Within DFT-HSE06, Si replacing Ga (next to 1 As and 3 P) in trigonal Ga$_{3}$PAsSb (P3m1, no. 156) (1 of 12 replaced) is found to have a computed E$_{LUMO}$ − E$_{HOMO}$ of 0.000 eV.

tetragonal SnCSi$_{6}$ (P-42m, no. 111) was studied in DFT-PBE, where its computed E$_{LUMO}$ − E$_{HOMO}$ equals 0.000 eV.

Al replacing Si in 3C-SiC (F-43m, no. 216) (1 of 16 replaced) was studied in PBE0, where its computed E$_{LUMO}$ − E$_{HOMO}$ equals 0.000 eV and its maximum spin magnetic moment on a single atom equals 0.077 μB.

A neutral N-on-As antisite defect (site 3 of 5) in monoclinic Ga$_{3}$Al$_{5}$N$_{3}$As$_{5}$ (Cm, no. 8) (32-atom simulation cell) was studied in DFT-PBE (remark: doubtful: the step to a band edge, which was taken from another method's bands, may not hold here), where its computed E$_{LUMO}$ − E$_{HOMO}$ equals 0.000 eV.

trigonal ordered Cd$_{0.5}$Zn$_{0.5}$O (P3m1, no. 156) was studied in PBE+D3, where its computed E$_{LUMO}$ − E$_{HOMO}$ equals 0.076 eV.

Within RPBE+D3, trigonal Ga$_{4}$B$_{8}$GeP$_{11}$ (P3m1, no. 156) is found to have a computed E$_{LUMO}$ − E$_{HOMO}$ of 0.000 eV.

Within DFT (LDA), P replacing Se in stannite-type Cu$_{2}$ZnSnSe$_{4}$ (1 of 16 replaced) is found to have a computed E$_{LUMO}$ − E$_{HOMO}$ of 0.000 eV.

Mg replacing In (next to 2 As and 2 Sb) in orthorhombic In$_{2}$Al$_{2}$AsSb$_{3}$ (Pmm2, no. 25) (1 of 8 replaced) was studied in DFT (LDA), where its computed E$_{LUMO}$ − E$_{HOMO}$ equals 0.000 eV.

Within DFT-PBE, Ge substituting for As (next to 3 Al and 1 In) in In3AlP2As2 (R3m) (25% Ge) is found to have a computed E$_{LUMO}$ − E$_{HOMO}$ of 0.000 eV.

Within DFT (LDA), a neutral P-on-In antisite (site 1 of 6) in In3PAsSb (Pm) (24-atom cell) is found to have a computed E$_{LUMO}$ − E$_{HOMO}$ of 0.000 eV.

Within DFT-PBEsol, Se substituting for As (site 5 of 6) in In7GaAs8 (Pmm2) (1 in 16) is found to have a computed E$_{LUMO}$ − E$_{HOMO}$ of 0.000 eV.

Within DFT-PBEsol, In substituting for Ge (next to 3 S and 3 Se) in Ge3SSeTe (P3m1) (1 in 12) is found to have a computed E$_{LUMO}$ − E$_{HOMO}$ of 0.000 eV.

Within revPBE, a neutral interstitial Cu atom in triclinic Sn$_{5}$Si$_{7}$ (P1, no. 1) (24-atom simulation cell) is found to have a computed E$_{LUMO}$ − E$_{HOMO}$ of 0.000 eV.

Within PBE+D3(BJ), Pb replacing Ga in CuPt-type In$_{0.5}$Ga$_{0.5}$As (1 of 7 replaced) is found to have a computed E$_{LUMO}$ − E$_{HOMO}$ of 0.000 eV.

Within LDA (VWN), Ti substituting for Ta in TaNbAs2 (Imm2) (under +0.5% of biaxial strain in the (001) plane ({001} on the underlying tetragonal axes), 20% Ti) is found to have a computed E$_{LUMO}$ − E$_{HOMO}$ of 0.000 eV.

Within PBEsol0, a neutral Te vacancy (site 2 of 4) in W3MoSe4Te4 (Pm) (24-atom cell) is found to have a computed E$_{LUMO}$ − E$_{HOMO}$ of 0.000 eV.